First-principles data

r2SCAN meta-GGA gives SmPdSn in Pnma (remark: 4f moments left out) a magnetic moment of 0.0 Bohr magnetons per atom.
r2SCAN meta-GGA predicts that Sc₃TlB in No. 221 has a magnetic moment of 0.0 Bohr magnetons per atom.
r2SCAN meta-GGA predicts that Sr₂Ag₅Al₅ in No. 47 has a magnetic moment of 0.0 Bohr magnetons per atom.
r2SCAN meta-GGA gives Zr₃AlC in No. 221 a magnetic moment of 0.0 Bohr magnetons per atom.
HSE06 hybrid DFT gives CuInTeS in No. 24 a magnetic moment of 0.0 Bohr magnetons per atom.
r2SCAN meta-GGA gives Bi₃Ru₃O₁₁ in No. 201 (remark: the magnetic order is undecided) a magnetic moment of 0.0 Bohr magnetons per atom.
vdW-DF3-opt2 predicts that 4Hc-tantalum(IV) selenide has a magnetic moment of 0.0 Bohr magnetons per atom.
r2SCAN meta-GGA gives MgFe₂ in No. 227 a magnetic moment of 1.7 Bohr magnetons per atom.
r2SCAN meta-GGA gives MoSi in No. 198 a magnetic moment of 0.0 Bohr magnetons per atom.
r2SCAN meta-GGA gives beta-barium tetraborate a magnetic moment of 0.0 Bohr magnetons per atom.
r2SCAN meta-GGA gives ScAsTe in No. 62 a magnetic moment of 0.0 Bohr magnetons per atom.
r2SCAN meta-GGA predicts that Fe₆BP in No. 11 has a magnetic moment of 1.8 Bohr magnetons per atom.
HSE06+D3 gives PdTeBr₂ in No. 2 a magnetic moment of 0.0 Bohr magnetons per atom.
r2SCAN+U predicts that RbNa₂CrO₄ in No. 121 has a magnetic moment of 0.0 Bohr magnetons per atom.
HSE06 hybrid DFT predicts that MgZn₄S₅ in No. 156 has a magnetic moment of 0.0 Bohr magnetons per atom.
r2SCAN meta-GGA gives Co₃Si in No. 194 a magnetic moment of 1.0 Bohr magnetons per atom.
r2SCAN meta-GGA predicts that Ca₂Ni₅Cu₁₂ in No. 166 has a magnetic moment of 0.0 Bohr magnetons per atom.
HSE06 hybrid DFT predicts that SrZrGeO₅ in No. 15 has a magnetic moment of 0.0 Bohr magnetons per atom.
r2SCAN meta-GGA gives NiMnFeO₄ in No. 74 a magnetic moment of 0.1 Bohr magnetons per atom.
r2SCAN meta-GGA gives Co₆Al₅Si in No. 65 a magnetic moment of 0.0 Bohr magnetons per atom.
r2SCAN+rVV10 predicts that Bi₂CuSe₃Cl in No. 12 has a magnetic moment of 0.0 Bohr magnetons per atom.
r2SCAN meta-GGA predicts that Li2BeSiS4 in Pc has a magnetic moment of 0.0 Bohr magnetons per atom.
r2SCAN+rVV10 gives AuBi₂ in No. 205 a magnetic moment of 0.0 Bohr magnetons per atom.
r2SCAN meta-GGA gives Ga2Si2O7 in P-1 a magnetic moment of 0.0 Bohr magnetons per atom.